| Formula | Space group | System | Functional | Remark | Result |
|---|---|---|---|---|---|
| Zn₂PAt | No. 122 | (110) slab, t_film = 6.3 Å | hybrid DFT (HSE06) | - | calculated minimum direct band gap 2.953 eV |
| Ti₂Si₃C₅ | No. 119 | - | DFT (LDA) | - | calculated largest energy gap near the Fermi level 0.245 eV; calculated highest occupied to lowest unoccupied eigenvalue gap 0.245 eV |
| Hg₅S₂Te₃ | No. 119 | (100) slab, t_film = 6.7 Å | DFT-PBEsol | doubtful: the cell's symmetry or starting geometry may have kept it from a lower structure | valence band maximum below the vacuum level 4.88 eV |
| La2Cu3Ga6 | P-62m | (10-10) surface, 19.7 Å film | DFT (r2SCAN) | doubtful: the cells may differ in a second way, such as a distortion that only some of them made, so their differences needn't come from the stated change | E_surf 1.23 J/m^2 |
| Ga₂SeTe₂ | No. 8 | - | hybrid DFT (HSE06) | - | V/N 30.3 Å^3/atom |
| Ta₂ZrC₃ | No. 15 | neutral tantalum vacancy (V_Ta) (site 1 of 2), 36-atom cell, chemical potentials of the pure elements | hybrid DFT (HSE06) | doubtful: it includes the strain energy of another functional's geometry | formation enthalpy 5.71 eV |
| Rb2TlInO4 | P2/m | neutral In vacancy, 32-atom cell, from the pure elements | r2SCAN-L | doubtful: it includes the strain energy of another functional's geometry | formation enthalpy 8.42 eV |
| Pt8GaCu7 | C2/m | close pair | DFT (r2SCAN) | doubtful | defect–defect interaction energy (negative if attractive) 0.069 eV |
| CoMnTiGe | No. 216 | - | r2SCAN+rVV10 | - | calculated VBM–CBM gap 0.35 eV |
| Bi₃ScSe₆ | No. 11 | (010) slab, t_film = 6.0 Å | DFT-PBEsol | - | electron affinity 4.28 eV |
| Ti₂ZrCo₂Ge₄ | No. 12 | - | PET-OMat-S (machine-learned potential) | - | bulk modulus B_0 137 GPa |
| MgIn2O4 | Imma | Cu substituting for Mg, 1 in 4 | DFT (r2SCAN) | - | net spin magnetization integrated over the cell 1.015 μB; maximum site-projected spin moment 0.689 μB |